compound, space group, system, functional, remark, electron affinity [eV]
ordered Cd0.5Zn0.5S(110), No. 31, 3.4 Å film, DFT-HSE06, -, 3.13
GaB4As5(100), No. 44, 3.5 Å film, HISS, -, 3.79
Sb2SeTe2, No. 2, "sheet, 2 layers", MS1, -, 4.49
Sn2GeSe3(11-20), No. 156, 8.2 Å film, WC, -, 3.95
Sr3SeTe2(010), No. 71, 13.0 Å film, AM05, -, 2.02
ThTlTe2Br, P21/m, "(100) surface, 9.1 Å film", DFT-r2SCAN, -, 4.30
In4Se3S, -, sheet, DFT-PBEsol, doubtful, 4.44
ordered AlP0.25As0.75(11-20), No. 156, 9.9 Å film, DFT-HSE06, -, 3.67
PdSeO3, No. 12, "sheet, 1 layer", optB88-vdW, -, 4.71
NiBi2F8, -, sheet, DFT-PBEsol, -, 6.08
YAgSe2, P-421m, "(001) surface, 12.8 Å film", DFT-PBEsol, -, 3.83
Sr2CN2F2, P-3m1, "(10-11) surface, 9.6 Å film", HISS, -, 0.86